Relaxed structures from a DFT study of Ni on In's site at the In core of the 30° Shockley partial in InP (F-43m)

They can include metastable forms and reference structures, such as a clean host or a free molecule. Learned potentials proposed many of the starting structures, and made any amorphous part.

The defect in the dipole's cell (In287NiP288, charge -1), relaxed in r2SCAN:
576
Lattice="22.3452 -20.4671 0.9988 21.172 20.4671 -0.9253 0 0 16.707" pbc="T T T"
P 13.004 9.789 -0.398
P 27.513 9.776 -0.25
In 15.428 10.65 -0.278
In 29.91 10.64 -0.335
P 15.45 13.213 -0.267
P 17.897 6.389 -0.219
P 25.145 6.37 -0.182
In 20.319 7.226 -0.181
In 27.553 7.217 -0.241
P 20.284 9.782 -0.203
In 22.699 10.626 -0.198
P 22.696 13.184 -0.165
In 25.103 14.033 -0.199
In 17.875 14.059 -0.185
P 22.817 2.965 -0.091
In 17.976 3.836 -0.144
In 25.226 3.812 -0.113
P 17.941 16.618 -0.108
P 25.126 16.59 -0.118
In 20.364 17.478 -0.074
In 15.868 0.442 0.043
In 22.96 0.411 0.045
P 13.527 -0.479 0.144
P 18.3 -3.833 0.209
In 20.71 -2.985 0.178
In 28.006 -2.979 0.244
In 13.552 -3.036 0.295
P 30.527 -7.232 0.4
P 32.968 -3.752 0.383
In 11.177 -6.569 0.484
In 32.946 -6.319 0.495
P 11.228 -4.052 0.494
P 8.737 -7.283 0.622
In 6.344 -3.01 0.737
In 35.394 -2.924 0.834
P 6.388 -0.445 0.872
In 4.051 0.466 0.988
P 42.88 -0.425 1.061
In 40.454 0.424 1.083
P 35.578 -0.386 1.216
P 4.402 3.001 1.241
In 6.854 3.833 1.304
P 6.918 6.388 1.422
In 35.89 3.867 1.482
P 35.957 6.426 1.544
P 9.975 -0.638 1.633
In 9.356 7.207 1.621
P 11.894 2.921 1.721
P 33.486 3.116 1.655
In 31.159 7.255 1.689
P 31.134 9.812 1.728
In 11.793 10.674 1.673
P 14.245 6.383 1.771
P 28.768 6.375 1.837
P 16.648 9.795 1.822
In 26.314 10.622 1.846
In 14.306 3.827 1.851
In 28.846 3.808 1.891
P 21.529 6.374 1.915
In 16.669 7.236 1.856
In 23.944 7.217 1.908
P 23.905 9.776 1.889
In 19.069 10.641 1.88
P 19.08 13.201 1.908
P 26.304 13.181 1.876
In 21.496 14.051 1.927
P 31.236 -0.464 2.017
P 19.192 2.974 1.967
P 26.438 2.964 1.978
In 21.608 3.817 1.988
P 21.552 16.61 2.011
In 23.964 17.472 1.991
P 24.196 -0.442 2.133
In 12.246 0.409 2.146
In 26.607 0.409 2.1
In 21.901 -16.628 2.229
P 16.96 -0.427 2.193
In 19.366 0.425 2.151
P 19.49 -17.487 2.261
P 21.991 -14.068 2.325
In 24.407 -13.216 2.336
In 21.996 -6.393 2.343
P 21.934 -3.838 2.271
In 17.108 -2.982 2.303
In 24.351 -2.994 2.283
In 33.485 0.649 2.314
In 17.184 -13.203 2.385
P 24.439 -10.657 2.372
P 17.197 -10.645 2.421
In 19.604 -9.798 2.372
In 26.86 -9.81 2.419
P 26.854 -7.252 2.392
P 19.583 -7.24 2.359
In 14.753 -6.408 2.446
P 14.712 -3.849 2.409
P 29.235 -3.844 2.37
In 31.66 -2.952 2.41
In 29.278 -6.396 2.468
In 9.962 -3.105 2.477
P 31.725 -10.687 2.567
In 12.373 -9.827 2.562
P 12.357 -7.273 2.607
P 34.16 -7.223 2.611
In 7.534 -6.442 2.72
In 36.59 -6.39 2.821
P 7.559 -3.888 2.776
In 7.82 0.429 2.801
P 36.647 -3.833 2.905
In 39.089 -3.005 2.999
P 2.937 -0.433 3.084
In 0.534 0.434 3.124
P 39.346 -0.456 3.202
In 36.954 0.381 3.284
P 8.133 2.929 3.376
P 37.078 2.962 3.542
In 10.591 3.726 3.747
P 10.583 6.309 3.732
In 34.773 7.258 3.653
In 32.383 3.969 3.795
P 32.347 6.502 3.796
In 13 7.215 3.841
P 13.004 9.786 3.781
In 29.934 10.635 3.832
In 27.571 7.223 3.929
P 27.528 9.783 3.924
In 15.428 10.644 3.904
P 15.448 13.206 3.925
P 15.53 2.969 3.977
P 30.039 2.958 3.983
In 17.959 3.818 4.037
P 17.889 6.376 3.956
P 25.161 6.372 3.993
In 20.31 7.223 3.994
P 20.283 9.783 3.968
In 22.698 10.634 3.976
P 22.708 13.196 4.005
In 17.872 14.049 4.003
In 25.118 14.052 3.974
P 22.831 2.967 4.085
In 25.241 3.812 4.063
P 17.932 16.606 4.097
P 25.183 16.616 4.05
In 20.351 17.467 4.114
P 27.746 -0.456 4.242
P 20.608 -0.434 4.227
In 15.671 0.424 4.244
In 23.013 0.416 4.223
In 30.14 0.379 4.164
P 23.108 -17.476 4.315
In 25.531 -16.616 4.329
In 18.295 -16.633 4.369
P 25.619 -14.059 4.429
In 20.785 -13.212 4.421
P 23.208 -7.244 4.44
P 18.325 -3.839 4.385
P 25.57 -3.848 4.391
In 20.73 -2.988 4.356
In 27.995 -2.999 4.435
P 13.228 -0.437 4.372
P 18.38 -14.068 4.461
In 28.045 -13.211 4.5
P 20.809 -10.651 4.459
P 28.087 -10.649 4.52
In 15.999 -9.804 4.521
In 23.223 -9.802 4.457
P 15.977 -7.249 4.518
In 18.38 -6.395 4.45
In 25.63 -6.402 4.469
In 13.478 -2.989 4.476
P 13.601 -10.661 4.617
In 30.516 -9.796 4.635
P 30.532 -7.226 4.577
P 32.987 -3.732 4.563
In 11.114 -6.366 4.669
In 32.953 -6.312 4.671
P 11.059 -3.771 4.687
P 8.735 -7.271 4.796
In 6.427 -2.999 4.902
In 35.453 -2.966 5.012
P 6.722 -0.438 4.99
In 4.271 0.428 5.119
In 33.6 0.644 5.122
P 42.86 -0.44 5.274
In 40.465 0.431 5.343
P 35.856 -0.467 5.446
P 4.434 2.982 5.4
In 6.875 3.816 5.459
P 6.928 6.378 5.584
In 35.949 3.89 5.662
P 35.976 6.442 5.733
In 9.36 7.207 5.789
In 11.792 10.679 5.848
P 11.841 2.885 5.928
P 33.567 3.095 5.865
In 31.158 7.265 5.918
P 31.134 9.817 5.918
In 14.275 3.794 6.039
P 14.23 6.358 5.951
P 28.768 6.378 6.017
In 16.658 7.217 6.031
P 16.647 9.777 5.997
In 26.311 10.618 6.016
P 19.197 2.975 6.138
In 28.845 3.814 6.063
P 21.529 6.375 6.087
In 23.944 7.217 6.076
P 23.901 9.775 6.06
In 19.069 10.627 6.055
P 19.09 13.185 6.082
P 26.295 13.175 6.054
In 21.503 14.045 6.1
In 23.976 17.477 6.149
P 31.5 -0.374 6.247
P 26.442 2.963 6.162
In 21.613 3.819 6.159
P 21.567 16.604 6.18
P 16.982 -0.435 6.29
P 24.199 -0.439 6.342
In 19.382 0.425 6.285
In 26.608 0.409 6.345
In 21.906 -16.618 6.413
P 19.496 -17.477 6.452
P 21.994 -14.058 6.504
In 24.407 -13.2 6.515
P 24.444 -10.642 6.548
P 19.585 -7.235 6.544
In 21.999 -6.39 6.526
P 14.714 -3.858 6.536
P 21.937 -3.834 6.459
P 29.269 -3.815 6.548
In 17.108 -2.989 6.46
In 24.355 -2.992 6.469
In 17.203 -13.192 6.566
P 17.203 -10.635 6.607
In 19.61 -9.792 6.555
In 26.867 -9.795 6.6
P 26.869 -7.235 6.569
In 14.759 -6.415 6.604
In 29.295 -6.375 6.646
In 31.695 -2.903 6.598
In 12.105 0.401 6.565
P 31.726 -10.686 6.742
In 12.376 -9.833 6.7
P 12.36 -7.281 6.696
P 34.156 -7.216 6.791
In 7.525 -6.455 6.9
In 9.924 -3.103 6.914
In 36.59 -6.393 7.017
P 7.525 -3.906 6.992
P 36.637 -3.836 7.123
In 39.073 -2.985 7.194
P 2.998 -0.428 7.179
In 7.673 0.445 7.225
In 0.601 0.437 7.257
P 39.289 -0.432 7.44
In 36.887 0.468 7.594
P 8.085 2.964 7.576
P 9.928 -0.628 7.739
P 37.091 3.021 7.754
In 34.765 7.273 7.839
In 10.557 3.743 7.942
P 10.572 6.321 7.91
In 32.413 3.841 8.007
P 32.371 6.414 7.982
In 12.995 7.216 8.016
P 13.003 9.787 7.954
In 29.909 10.638 8.008
P 15.558 2.975 8.149
P 17.895 6.389 8.133
In 27.554 7.214 8.107
P 20.282 9.783 8.148
P 27.513 9.773 8.098
In 15.432 10.631 8.079
P 15.463 13.189 8.1
P 30.029 2.989 8.171
In 17.973 3.837 8.207
In 25.231 3.812 8.24
P 25.146 6.37 8.169
In 20.316 7.227 8.169
In 22.697 10.628 8.152
P 22.695 13.185 8.187
In 17.885 14.042 8.173
In 25.101 14.034 8.152
P 25.125 16.591 8.233
P 22.821 2.966 8.261
P 17.961 16.598 8.257
In 20.381 17.469 8.287
P 20.562 -0.428 8.411
P 27.891 -0.423 8.421
In 15.865 0.441 8.394
In 22.977 0.412 8.412
In 30.321 0.453 8.361
P 23.13 -17.474 8.485
In 25.552 -16.614 8.49
In 20.714 -2.981 8.534
P 13.525 -0.48 8.495
In 18.322 -16.619 8.568
P 18.392 -14.056 8.645
P 25.628 -14.057 8.595
In 20.797 -13.204 8.604
P 20.821 -10.644 8.638
In 23.233 -9.793 8.637
P 23.223 -7.235 8.616
In 18.367 -6.388 8.63
In 25.644 -6.386 8.646
P 18.303 -3.83 8.564
P 25.596 -3.829 8.568
In 13.55 -3.036 8.647
In 28.023 -2.975 8.616
In 28.056 -13.22 8.668
P 28.091 -10.655 8.695
In 15.985 -9.797 8.701
P 15.958 -7.237 8.699
P 13.576 -10.633 8.797
In 30.517 -9.796 8.812
P 30.531 -7.225 8.756
In 11.176 -6.569 8.834
P 11.226 -4.052 8.845
P 32.974 -3.729 8.754
In 32.949 -6.307 8.854
P 8.736 -7.285 8.969
In 6.342 -3.009 9.088
In 35.419 -2.903 9.204
P 6.387 -0.444 9.224
In 4.05 0.468 9.341
P 42.963 -0.441 9.435
In 40.567 0.424 9.489
P 35.605 -0.373 9.631
P 4.4 3.003 9.592
In 6.853 3.832 9.656
P 6.917 6.388 9.775
In 35.94 3.891 9.889
P 35.974 6.445 9.912
P 9.973 -0.637 9.982
In 9.356 7.206 9.974
In 11.792 10.675 10.024
P 11.892 2.92 10.073
P 33.555 3.095 10.135
P 14.244 6.382 10.123
In 31.15 7.282 10.055
P 31.13 9.832 10.08
In 14.304 3.826 10.204
P 28.764 6.387 10.19
In 16.669 7.231 10.212
P 16.65 9.788 10.182
P 23.903 9.779 10.239
In 19.071 10.634 10.236
In 26.312 10.624 10.193
P 26.303 13.182 10.226
P 19.188 2.976 10.317
P 26.436 2.964 10.333
In 21.605 3.821 10.336
In 28.834 3.824 10.267
P 21.526 6.377 10.266
In 23.941 7.221 10.257
P 19.086 13.192 10.269
In 21.501 14.044 10.285
In 23.97 17.468 10.349
P 21.56 16.603 10.374
P 16.955 -0.426 10.544
P 24.233 -0.431 10.496
P 31.435 -0.398 10.538
In 12.244 0.409 10.498
In 19.36 0.427 10.499
In 26.657 0.413 10.498
P 19.528 -17.482 10.636
In 21.93 -16.619 10.591
P 21.944 -3.829 10.625
In 24.363 -2.984 10.641
P 22.004 -14.06 10.683
In 17.202 -13.19 10.746
In 24.418 -13.207 10.692
P 24.447 -10.647 10.726
In 19.613 -9.789 10.727
P 19.591 -7.232 10.713
P 26.866 -7.238 10.747
In 22.004 -6.385 10.698
P 29.259 -3.818 10.734
In 17.107 -2.98 10.656
P 17.205 -10.633 10.777
In 26.868 -9.797 10.775
In 14.753 -6.404 10.8
In 29.289 -6.376 10.826
P 14.712 -3.846 10.762
In 9.961 -3.103 10.828
In 31.691 -2.933 10.814
P 31.724 -10.688 10.921
In 12.374 -9.819 10.915
P 12.357 -7.266 10.959
P 34.157 -7.223 10.965
In 7.532 -6.439 11.067
P 7.557 -3.886 11.126
In 33.684 0.696 11.096
In 36.59 -6.395 11.174
In 7.819 0.429 11.154
P 36.65 -3.845 11.263
In 39.095 -3.027 11.354
P 2.963 -0.438 11.449
In 0.569 0.434 11.506
P 39.407 -0.484 11.566
In 37.034 0.358 11.669
P 8.132 2.928 11.729
P 37.12 2.951 11.921
In 34.773 7.278 12.016
In 10.591 3.725 12.1
P 10.583 6.308 12.085
P 13.003 9.785 12.132
In 32.362 4.022 12.199
P 32.342 6.545 12.156
In 13 7.214 12.194
In 29.927 10.652 12.184
P 15.529 2.97 12.33
P 30.025 2.995 12.348
P 17.889 6.375 12.313
P 25.154 6.378 12.343
In 20.31 7.222 12.349
In 27.561 7.235 12.281
P 20.285 9.781 12.326
P 27.523 9.794 12.274
In 15.426 10.644 12.26
In 22.7 10.632 12.331
P 15.446 13.206 12.28
In 25.121 14.049 12.33
P 22.822 2.971 12.432
In 17.958 3.818 12.391
In 25.229 3.819 12.412
P 22.712 13.193 12.364
In 17.872 14.043 12.361
P 25.187 16.613 12.409
P 17.933 16.598 12.459
In 20.351 17.461 12.471
P 20.599 -0.434 12.572
P 27.85 -0.418 12.623
In 15.667 0.425 12.596
In 23 0.418 12.561
P 23.122 -17.476 12.681
In 18.317 -16.624 12.738
In 25.541 -16.615 12.689
P 18.326 -3.837 12.737
P 25.589 -3.83 12.745
In 20.73 -2.986 12.707
P 13.225 -0.435 12.724
In 30.282 0.437 12.663
P 18.391 -14.06 12.821
P 25.622 -14.058 12.785
In 20.795 -13.205 12.778
P 20.816 -10.644 12.814
In 23.23 -9.793 12.811
P 23.218 -7.235 12.793
In 18.382 -6.392 12.804
In 25.64 -6.387 12.825
In 13.477 -2.987 12.829
In 28.016 -2.969 12.804
In 28.046 -13.211 12.855
P 28.085 -10.651 12.874
In 16.002 -9.796 12.877
P 15.979 -7.243 12.871
P 30.523 -7.233 12.932
P 32.966 -3.763 12.938
P 13.602 -10.644 12.971
In 30.512 -9.799 12.99
In 11.114 -6.36 13.022
In 32.94 -6.322 13.029
P 11.058 -3.766 13.04
P 8.732 -7.258 13.147
In 6.43 -3.001 13.258
In 35.401 -2.896 13.317
P 6.732 -0.44 13.349
P 35.424 -0.342 13.536
In 4.283 0.426 13.485
P 42.865 -0.446 13.638
In 40.469 0.422 13.715
Ni 33.581 0.726 13.726
P 4.439 2.98 13.76
In 6.878 3.815 13.815
P 6.929 6.377 13.938
In 35.839 3.859 13.98
P 33.517 2.883 14.109
P 35.958 6.423 14.081
In 9.361 7.206 14.143
In 11.794 10.676 14.201
P 11.842 2.886 14.282
P 14.23 6.359 14.306
In 31.143 7.3 14.272
P 31.126 9.846 14.27
In 14.276 3.795 14.393
In 28.814 3.839 14.418
P 21.53 6.375 14.442
P 28.755 6.401 14.368
In 16.658 7.22 14.388
In 23.944 7.217 14.432
P 16.646 9.78 14.354
P 23.903 9.775 14.417
In 19.069 10.628 14.412
In 26.312 10.618 14.373
P 19.089 13.186 14.442
P 26.297 13.175 14.411
P 19.196 2.976 14.492
P 26.418 2.967 14.507
In 21.611 3.819 14.513
In 21.503 14.044 14.457
P 21.566 16.603 14.539
In 23.976 17.475 14.506
P 16.977 -0.435 14.642
P 31.789 -0.274 14.63
In 19.376 0.425 14.634
P 24.17 -0.443 14.676
In 26.571 0.409 14.66
P 19.507 -17.486 14.816
In 21.911 -16.618 14.776
P 21.934 -3.838 14.81
In 17.107 -2.988 14.812
In 24.351 -2.994 14.818
P 21.994 -14.06 14.861
In 17.183 -13.203 14.917
In 24.407 -13.2 14.871
P 24.444 -10.642 14.902
In 19.605 -9.797 14.908
P 19.583 -7.238 14.897
P 26.871 -7.234 14.923
In 21.996 -6.394 14.878
P 14.713 -3.855 14.889
P 29.285 -3.802 14.904
In 12.107 0.403 14.921
P 17.198 -10.643 14.959
In 26.866 -9.793 14.954
P 12.36 -7.272 15.05
In 14.759 -6.411 14.958
In 29.296 -6.36 15
In 31.699 -2.806 14.95
P 31.727 -10.689 15.095
In 12.374 -9.824 15.054
P 34.155 -7.223 15.141
In 7.527 -6.455 15.258
P 7.527 -3.906 15.349
In 9.927 -3.102 15.27
In 36.575 -6.358 15.35
P 36.608 -3.796 15.433
In 39.045 -2.969 15.531
P 2.993 -0.429 15.539
In 0.593 0.432 15.622
In 7.678 0.445 15.583
P 39.126 -0.405 15.725
In 36.646 0.461 15.736
P 8.088 2.964 15.932
P 9.932 -0.628 16.097
P 37.031 2.995 16.061
In 32.392 3.828 16.186
In 34.749 7.271 16.178
In 10.56 3.745 16.298
P 10.574 6.322 16.265
P 32.358 6.409 16.304
In 12.997 7.219 16.371
In 30.24 0.416 16.522
P 15.56 2.975 16.504
P 30.006 2.981 16.491
P 27.817 -0.435 16.729
P 23.131 -17.479 16.846
In 25.552 -16.617 16.848
P 20.549 -0.432 16.76
In 18.267 -16.639 16.898
P 25.582 -3.841 16.919
P 18.372 -14.073 16.993
P 25.626 -14.06 16.95
In 20.778 -13.216 16.954
In 28.054 -13.223 17.021
P 20.811 -10.655 16.99
P 28.088 -10.659 17.047
In 23.224 -9.802 16.989
P 23.214 -7.245 16.97
In 18.364 -6.391 16.982
In 25.634 -6.396 16.997
P 13.572 -10.634 17.148
In 15.981 -9.8 17.052
P 15.956 -7.24 17.052
In 30.514 -9.8 17.163
